Calculated properties

Crystal, Functional, Remark, Shortest adsorbate-surface Ta-Ta bond length [Å], Nearest-neighbour O_ads–Ta_surf distance [Å], Nearest-neighbour N_ads–Ta_surf distance [Å], Longest Ta–O bond in the adsorbed species [Å], Longest C–O bond in the adsorbed species [Å], Internal Ta-N bond length of the adsorbate [Å]
adsorbed Ta(CH3O)5(NH2) on ε-TaN(10-11) (N termination), rev-vdW-DF2, "some starts fell apart, so it may be short-lived", 3.22, 2.11, 2.20, 2.33, 1.46, 2.16